Simulation summary

compound, symmetry, case, theory, remark, mean distance to the closest neighbouring atom [angstrom], film thickness (nucleus to nucleus) [angstrom], shortest interatomic distance [angstrom]
monoclinic AuSnSbTe3, P2_1/m, "(010) face, 8.6 Å slab", GGA-PBEsol, -, 2.790, 7.033, 2.705
rhombohedral ordered In0.5Ga1.5NSb, R3m, "(11-20) face, 5.7 Å slab", r²SCAN, -, 2.206, 4.986, 1.861
perovskite ZnGeO3, Pnma, "(100) face, 5.1 Å slab", HSE, -, 1.846, 4.462, 1.775
Ti2Co, I4/mcm, "(100) surface, 5.8 Å film", r²SCAN, -, 2.378, 4.491, 2.308
NbVO5, P4/nmm, "(100) surface, 6.8 Å film", HSE, -, 1.713, 6.441, 1.565
monoclinic IrPtGe2, P2_1/m, "(001) face, 12.4 Å slab", r²SCAN, -, 2.476, 11.23, 2.456
tetragonal WPt2Cu, P4/mmm, "(110) face, 5.9 Å slab", r²SCAN, -, 2.659, 4.003, 2.626
orthorhombic VNb2TaO8, Imm2, "(010) face, 10.2 Å slab", r²SCAN, not the ground state, 1.950, 9.383, 1.843